Simulation summary

CsKNa2Au4 in Pmmm (2 + 2 superlattice) was studied in MACE-MPA-0 (machine-learned potential), where its mean atomic volume equals 29.2 Å^3/atom.

SnGeS₃Se in P3m1 (periodic 1/1 multilayer) was studied in PET-MAD-S 1.6+D3(BJ) (machine-learned potential), where its shear modulus (VRH average) equals 19.47 GPa, its isotropic Young's modulus in the Voigt–Reuss–Hill (VRH) scheme equals 49.73 GPa, its elastic stiffness coefficient c11 equals 119.3 GPa, its elastic stiffness coefficient c12 equals 51.23 GPa, its elastic stiffness coefficient c13 equals 11.33 GPa and its elastic stiffness coefficient c33 equals 32.63 GPa.

BaSrZrSnO₆ in Pmm2 (periodic 2/2 multilayer) was studied in DFT-PBE, where its calculated band gap equals 3.13 eV.

Within optB88-vdW, a sheet of WSeTe (two layers, parallel, Te over Se) is found to have an interlayer binding energy of the bilayer of 0.268 J/m2.